Calculated properties

Compound & Symmetry & Method & Average self-force constant of Ca [N/m] & Average self-force constant of In [N/m] \\
\hline
CaIn & I4/mmm, no. 139 & r2SCAN meta-GGA & 56 & 52 \\